Crystal; Space group; Theory; Result
Ga4YCa; P6/mmm; r2SCAN; ρλ figure of merit along the worst transport axis 62.2 ×10⁻¹⁶ Ω m²
BaIn2Bi; Cmcm; r2SCAN+rVV10; ρλ figure of merit along the worst transport axis 31.9 ×10⁻¹⁶ Ω m²
BiZr4As2P; P-6m2; r2SCAN; ρλ figure of merit along the worst transport axis 63.5 ×10⁻¹⁶ Ω m²
Cu2Co3Ho; P6/mmm; r2SCAN; ρλ figure of merit along the worst transport axis 18.6 ×10⁻¹⁶ Ω m²
Ga2V3Ta; C2/m; r2SCAN; ρλ figure of merit along the worst transport axis 26.3 ×10⁻¹⁶ Ω m²
HfTiRu2; P4/mmm; r2SCAN; ρλ figure of merit along the worst transport axis 20.5 ×10⁻¹⁶ Ω m²
AlIn2Mg; P4mm; r2SCAN; ρλ figure of merit along the worst transport axis 11.0 ×10⁻¹⁶ Ω m²
RhBa4; Cmce; r2SCAN+rVV10; "ρλ figure of merit along the worst transport axis 54.2 ×10⁻¹⁶ Ω m²; current spin polarisation P -14 %"
Sn3Rh4MgBa2; P-4m2; r2SCAN; ρλ figure of merit along the worst transport axis 26.8 ×10⁻¹⁶ Ω m²
Pd5LaCaP2; P4/mmm; r2SCAN; ρλ figure of merit along the worst transport axis 55.8 ×10⁻¹⁶ Ω m²
MgIn12Bi7; R-3; r2SCAN+rVV10; ρλ figure of merit along the worst transport axis 30.8 ×10⁻¹⁶ Ω m²
Ba4Pt2Bi5; P2/m; r2SCAN+rVV10; ρλ figure of merit along the worst transport axis 56.6 ×10⁻¹⁶ Ω m²